Task: estimate the PBEsol+D3 result for SnHgLi₂S₂Te₂ (space group Ama2) (remark: doubtful: it includes the strain energy of another functional's geometry).
Answer: energy per atom referenced to the Fmm2 atomic arrangement 90.59 meV atom⁻¹

Q: What does optPBE-vdW give for TiZnCu₂S₂Se₂ (space group Aem2) (remark: doubtful: it includes the strain energy of another functional's geometry)?
A: The energy per atom referenced to the Fmm2 atomic arrangement is 60.38 meV atom⁻¹.